Simulation summary

| Compound | System | Theory | Remark | Result |
|---|---|---|---|---|
| hydroxylated rutile SnO2(110) with terminal OH at 4.7 nm⁻² and bridging OH at 4.7 nm⁻² | reaction O-H* + SnBr4 → O-SnBr3* + HBr (first ligand exchange), 1.29 nm² simulation cell | transition-state theory on r²SCAN+rVV10 | this method missed its lab check on barriers; a lower path may exist; sensitive to the slab's thickness | log10 k_ads→TS (k in s⁻¹) at 300 °C 3.3; log10 k_ads→TS (k in s⁻¹) at 400 °C 4.7 |
| bare Co(0001) | reaction Br* + H* → HBr (ligand's removal by adsorbed hydrogen; following HBr → Br* + H*), 0.84 nm² cell | transition-state theory on rev-vdW-DF2//r²SCAN+rVV10 | not checked against measurements; a higher saddle may lie on the way; a lower path may exist; the products lie above the transition state | log10(k/s⁻¹) at 100 °C -11.9; log10(k/s⁻¹) at 200 °C -6.4; log10(k/s⁻¹) at 300 °C -2.7; log10(k/s⁻¹) at 400 °C -0.1 |